Crystal & Space group & System & Functional & Result \\
\hline
hexagonal MnCrIr6 & P-6m2 & - & LDA (VWN) & electronic DOS in a window of about ±0.4 eV centered on the Fermi energy 0.939 states/eV per atom; spin polarization P close to the Fermi level 30.05 %; maximum local spin moment 2.066 μB \\
ZrAu2 & - & (100) film, approximately 7 Å thick, with Cu on the outermost Au sites & BLYP & magnetization M 0.00 μB per atom \\